Computed values

[r2SCAN+rVV10] α-cristobalite SiO2(101) with 4.9 single silanols per nm², band of the bend of OH bonded to Si (mixed with the Si-O stretch of OH bonded to Si; 2 modes per cell) at the reacting site before the step O-HfCl3* + NH3 → O-HfCl2(NH2)* + HCl (earlier: HfCl4 binds at O-H and loses Cl as HCl), 1.6 nm² cell (remark: such values missed their lab check in r2SCAN+rVV10): lowest harmonic normal-mode frequency within the band = 877 cm^-1, maximum harmonic wavenumber among the band's modes = 911 cm^-1, harmonic vibrational frequency for an electric field normal to the surface = 897 cm^-1, harmonic IR band position for light polarized parallel to the surface = 910 cm^-1
[r2SCAN+rVV10] Si(110) with 100% of its topmost atoms present as Si–H (one H each), band of the bend of SiH bonded to three Si (24 modes per cell), 1.3 nm² surface cell: lowest harmonic normal-mode frequency within the band = 601 cm^-1, maximum harmonic wavenumber among the band's modes = 667 cm^-1, harmonic vibrational frequency for an electric field normal to the surface = 614 cm^-1, harmonic IR band position for light polarized parallel to the surface = 629 cm^-1